Simulation summary

Calculations on ZnO:Hf (P63mc, [Hf] = 2.6×10²¹ cm⁻³, 6.25% of Zn sites) (periodic dopant array, charge state q = 0, cell fixed to the undoped r2SCAN lattice, local symmetry 3m, no SOC) with LAK on r2SCAN geometries (remark: the same calculation in HSE06 missed its lab check; another form is close in energy, and other methods may prefer it) yield an electron conductivity effective mass of 0.767 mₑ and an unscreened plasma frequency of 3.08 eV.

With TASK on r2SCAN geometries, we obtain for ZnTe (F-43m) with Br on 6.25% of the Te sites (1.1×10²¹ cm⁻³) (periodic array of neutral dopants, at the undoped r2SCAN+rVV10 lattice, no spin-orbit coupling) (remark: the same calculation in HSE06 missed its lab check; the band is ill-defined at some k-points; the mass is rough, as the band is strongly mixed; the sampled k-points may miss some valleys) an electron conductivity effective mass of 0.334 mₑ and an unscreened plasma frequency of 2.14 eV.